Simulation summary

| Formula | Space group | Theory | Remark | Energy of mixing from ZrN and HfN in the Fm-3m structure [meV/atom] |
|---|---|---|---|---|
| HfZrN₂ | P4/mmm | LAK | doubtful: it includes the strain energy of another functional's geometry | 3.955 |